First-principles data

formula	space group	system	theory	remark	result
CuHgSeBr	Pmma	copper vacancy, μi fixed by the host's decomposition phases	r2SCAN+rVV10 with HSE06 band edges	further charges may be stable	formation energy E_f of the defect with charge 0 for a Fermi level at the top of the valence band 0.75 eV; formation energy E_f of the defect with charge -1 for a Fermi level at the top of the valence band 0.93 eV
Mn2VF6	P4_2/mnm	neutral fluorine vacancy, 4f site (0.3, 0.3, 0), under F-rich conditions	r2SCAN+U	-	net magnetic moment change Δμ 1 μ_B
Bi2O3	P2_1/c	tin incorporated on the bismuth sublattice, crystallographic site 4e, x/a = 0.21, y/b = 0.59, z/c = 0.07	r2SCAN with HSE06 band edges	-	zero-phonon energy for electron capture at a centre of charge 0 1.91 eV; reorganization energy for electron capture by the q = 0 defect 0.99 eV; avg. phonon energy (e⁻ capture at q = 0) 43 meV; lower-bound Huang-Rhys factor for capture of an electron by the defect with charge 0 22.8; classical nonradiative multiphonon (NMP) barrier for electron capture in charge state 0 0.22 eV; free-to-bound emission peak (radiative electron capture, initial q = 0) 0.93 eV
MoS2	P63/mmc	S vacancy, in the growth that favours it most	r2SCAN+rVV10 with HSE06 band edges	The perfect crystal gains by a distortion that a defect or a carrier set off in another calculation, so it is probably unstable at 0 K, and these numbers are for the undistorted form	E_form (EF at midgap) 1.64 eV
Na2UO2(P2O7)	Pna2_1	oxygen vacancy, 4a site at x = 0.22, y = 0.53, z = 0.25, growth conditions giving the lowest defect formation energy	r2SCAN with HSE06 band edges	further charges may be stable	formation energy E_f of the defect with charge +2 for a Fermi level at the top of the valence band -2.39 eV; formation energy E_f of the defect with charge +1 for a Fermi level at the top of the valence band -1.29 eV; formation energy E_f of the defect with charge 0 for a Fermi level at the top of the valence band 1.65 eV
Cu3As0.25Sb0.75Se4	I-42m	random alloy	DFT-r2SCAN	-	E_f -0.22 eV atom⁻¹
PdTi2S6	P-1	-	r2SCAN+rVV10	-	distance to the convex hull 121 meV/atom; cohesive energy Ec 4.64 eV atom⁻¹; crystal density 3.77 g/cc
ordered KMgAs0.5P0.5	P4mm	magnesium-on-potassium antisite defect, site multiplicity 1, Wyckoff letter b, coordinates 0.5, 0.5, 0.28	DFT-HSE06	-	(+/0) level relative to the valence band maximum 1.56 eV; (+/0) level's depth below the conduction band minimum 0.71 eV; (0/−) level relative to the valence band maximum 1.87 eV; (0/−) level's depth below the conduction band minimum 0.40 eV
Ba5V5O14(10-10)	P-3m1	top layer Ba2VO2, then O, from the bulk band edges	DFT-r2SCAN	-	valence band maximum below the vacuum level 2.14 eV
MgAl2S4	R-3m	Sc on Mg's site	DFT-HSE06	-	(+/−) level relative to the valence band maximum 2.52 eV; (+/−) level's depth below the conduction band minimum 0.46 eV
ErBi2O4Cl	P4/mmm	erbium vacancy, defect formation energy minimized over growth conditions	r2SCAN with HSE06 band edges	further charges may be stable	E_form (EF at midgap) 5.12 eV
BeCN2	I-4m2	interstitial Li, in equilibrium with the phases into which the crystal would decompose	r2SCAN with HSE06 band edges	further charges may be stable	formation energy E_f of the defect with charge +1 for a Fermi level at the top of the valence band -0.31 eV; formation energy E_f of the defect with charge 0 for a Fermi level at the top of the valence band 2.78 eV